Calculated properties

[r2SCAN+rVV10 with HSE06 band edges] I4/mmm BaO2(001) on Fdd2 Ag2O3(010): valence band offset ΔEv (positive if lower in Ag2O3) = 0.37 eV, conduction band offset ΔEc (positive if lower in Ag2O3) = 2.52 eV
[r2SCAN+rVV10 with HSE06 band edges] LiNbO3(11−20) (lithium niobate structure)–Sn(100) interface: Ec − EF at the interface = 0.61 eV
[HSE06 + spin-orbit coupling] Ga0.5In0.5As/In0.875Ga0.125As0.1875P0.8125 on a (001) InP substrate: conduction band offset ΔEc (positive if lower in Ga0.5In0.5As) = 0.213 eV, valence band offset ΔEv (positive if lower in In0.875Ga0.125As0.1875P0.8125) = 0.321 eV, calculated energy gap of Ga0.5In0.5As = 0.652 eV, calculated energy gap of In0.875Ga0.125As0.1875P0.8125 = 1.185 eV
[r2SCAN+rVV10] film of Zr3N4(100) [Pnma] on Cu2HgSiSe4(110) [Pmn21]: work per unit area to separate the interface into two free surfaces = 0.98 J/m^2, shortest distance across the interface = 1.87 Å, interface dipole = -0.54 eV